Compound; Case; Theory; Remark; Result
one Li atom on suspended single-layer h-BN with a 21.8° tilt GB made of 5-7 rings, B-B bonded; at the energy maximum along the penetration reaction coordinate; r²SCAN+rVV10; -; "vertical displacement from the sheet midplane, upward positive 0.12 Å; Bader partial charge of lithium 0.83 e; Hirshfeld-partitioned spin magnetization on Li 0.06 Bohr magnetons; total spin moment M_tot 1 Bohr magnetons; nearest-neighbour Li–N distance 1.67 Å; nearest-neighbour Li–B distance 1.75 Å"
single Cr atom on freestanding InSe monolayer with one Se vacancy in the top Se layer; as adsorbed, bottom-side approach; r²SCAN+rVV10; this method missed its lab check; vertical displacement from the sheet midplane, upward positive -3.06 Å
single Pd atom on free-standing monolayer 1H-MoS₂ with a V_MoS3 vacancy complex (one Mo and three neighbouring S, cut from the upper face); as adsorbed, bottom-side approach; r²SCAN+rVV10; this method missed its lab check; vertical displacement from the sheet midplane, upward positive -1.44 Å
single Cr atom on free-standing ML 1H-WS₂ with an in-plane S divacancy, both vacancies in the top face at adjacent sites; adsorbed from above; r²SCAN+rVV10; this method missed its lab check; vertical displacement from the sheet midplane, upward positive 2.06 Å
one Ti atom on substrate-free monolayer 1H-WS₂ with an isolated O_S point defect in the top S sublayer; as adsorbed, bottom-side approach; r²SCAN+rVV10; this method missed its lab check; vertical displacement from the sheet midplane, upward positive -3.04 Å
one Sb atom on free-standing monolayer 1H-TaS2 with O in place of one S of the upper face; where it lands from above; rev-vdW-DF2; the same calculation in r2SCAN+rVV10 missed its lab check; vertical displacement from the sheet midplane, upward positive 2.78 Å
one Rh atom on unsupported monolayer hexagonal BN containing a Stone-Wales defect; as adsorbed, bottom-side approach; r²SCAN+rVV10; "this method missed its lab check; the atom heals the defect"; vertical displacement from the sheet midplane, upward positive -2.14 Å
one Y atom on free-standing monolayer 1H-MoS2 with O in place of one S of the upper face; at the transition state for passing through; r²SCAN+rVV10; -; "vertical displacement from the sheet midplane, upward positive -0.40 Å; Bader partial charge of yttrium 1.69 e; Hirshfeld-partitioned spin magnetization on Y 0.15 Bohr magnetons; total spin moment M_tot 1 Bohr magnetons; nearest-neighbour Y–O distance 2.09 Å; nearest-neighbour Y–S distance 2.45 Å"
one Na atom on free-standing monolayer 1H-MoSe2 with a vacancy of one Mo and three of its Se neighbours (cut from the upper face); where it lands from below; r²SCAN+rVV10; this method missed its lab check; vertical displacement from the sheet midplane, upward positive -2.75 Å
single Ir atom on defective monolayer h-BN (free-standing, single N vacancy); adsorbed from above; r²SCAN+rVV10; this method missed its lab check; vertical displacement from the sheet midplane, upward positive 1.45 Å
Sr single atom + V_S(top) in free-standing 1H-MoS₂ monolayer; adsorbed from above; r²SCAN+rVV10; this method missed its lab check; vertical displacement from the sheet midplane, upward positive 2.74 Å
one Ag atom on substrate-free monolayer 1H-MoSe₂ with an isolated O_Se point defect in the top Se sublayer; as adsorbed, bottom-side approach; r²SCAN+rVV10; this method missed its lab check; vertical displacement from the sheet midplane, upward positive -3.74 Å